With HSE06 on r2SCAN geometries, we obtain for B on Ga's site at the perfect basal screw dislocation in GaN [P63mc] (Burgers vector 1/3⟨11-20⟩, line along ⟨11-20⟩, core structure: shuffle set, in the middle of a six-membered ring, one defect per 12.7 Å of line) (remark: the same calculation in r2SCAN missed its lab check in Si) a binding energy to the dislocation in charge state 0 (positive = attractive) of 1.43 eV. With r2SCAN on PBEsol geometries, we obtain for W-site Ni impurity at the edge dislocation (b = 1/2⟨111⟩) in W [Im-3m] (b = 1/2⟨111⟩, line direction ⟨112⟩, slip plane (110), defect spacing of 7.7 Å along the line) (remark: this method missed its lab check) an E_b to the dislocation, positive if attractive of 1.96 eV.